DFT results

tetragonal SrYAu2 in #123; r2SCAN; average Bader volume per Sr atom: 20.0 Å³; average Bader volume per Y atom: 15.4 Å³; average Bader volume per Au atom: 33.0 Å³
orthorhombic Y6Au2Al in #71; r2SCAN; average Bader volume per Y atom: 22.1 Å³; average Bader volume per Au atom: 35.0 Å³; average Bader volume per Al atom: 43.5 Å³
orthorhombic La2HfCo in #62; r2SCAN; average Bader volume per La atom: 26.3 Å³; average Bader volume per Hf atom: 28.1 Å³; average Bader volume per Co atom: 23.4 Å³
rhombohedral Ba4La3YTe8 in #166; r²SCAN+rVV10; average Bader volume per Ba atom: 29.3 Å³; average Bader volume per La atom: 25.0 Å³; average Bader volume per Y atom: 18.2 Å³; average Bader volume per Te atom: 47.6 Å³
perovskite TmMnO3; r²SCAN+U; average Bader volume per Tm atom: 11.8 Å³; average Bader volume per Mn atom: 7.6 Å³; average Bader volume per O atom: 11.9 Å³
triclinic C8H14Cl5InN6O3 in #2; r²SCAN+rVV10; average Bader volume per In atom: 13.4 Å³; average Bader volume per C atom: 7.3 Å³; average Bader volume per O atom: 17.0 Å³; average Bader volume per N atom: 14.0 Å³; average Bader volume per H atom: 3.4 Å³; average Bader volume per Cl atom: 31.9 Å³
V2CSb in P63/mmc; r2SCAN; average Bader volume per V atom: 9.5 Å³; average Bader volume per C atom: 11.9 Å³; average Bader volume per Sb atom: 23.6 Å³
rhombohedral LaRh2Sn in #166; r2SCAN; average Bader volume per La atom: 21.8 Å³; average Bader volume per Rh atom: 21.5 Å³; average Bader volume per Sn atom: 21.6 Å³
monoclinic NaCa2PuS4 in #10; r2SCAN; average Bader volume per Na atom: 9.0 Å³; average Bader volume per Ca atom: 13.4 Å³; average Bader volume per Pu atom: 20.7 Å³; average Bader volume per S atom: 32.4 Å³
perovskite-type TbRh3B; r2SCAN; average Bader volume per Tb atom: 14.7 Å³; average Bader volume per Rh atom: 17.2 Å³; average Bader volume per B atom: 6.5 Å³
orthorhombic CaLa2PdPt2Sn3 in #38; r2SCAN; average Bader volume per Ca atom: 13.7 Å³; average Bader volume per La atom: 21.3 Å³; average Bader volume per Pd atom: 21.9 Å³; average Bader volume per Pt atom: 28.6 Å³; average Bader volume per Sn atom: 24.9 Å³
monoclinic Sc5Te6 in #12; r²SCAN+rVV10; average Bader volume per Sc atom: 12.2 Å³; average Bader volume per Te atom: 39.1 Å³
tetragonal BaRuIrGe2 in #119; r2SCAN; average Bader volume per Ba atom: 25.2 Å³; average Bader volume per Ru atom: 19.4 Å³; average Bader volume per Ir atom: 22.5 Å³; average Bader volume per Ge atom: 19.1 Å³
hexagonal Zr3Ni2Cu4 in #189; r2SCAN; average Bader volume per Zr atom: 13.9 Å³; average Bader volume per Ni atom: 16.6 Å³; average Bader volume per Cu atom: 14.9 Å³
monoclinic LaSb2 in #14; r²SCAN+rVV10; average Bader volume per La atom: 23.7 Å³; average Bader volume per Sb atom: 34.4 Å³
tetragonal TaFe2Ni9 in #123; r2SCAN; average Bader volume per Ta atom: 12.2 Å³; average Bader volume per Fe atom: 10.2 Å³; average Bader volume per Ni atom: 11.4 Å³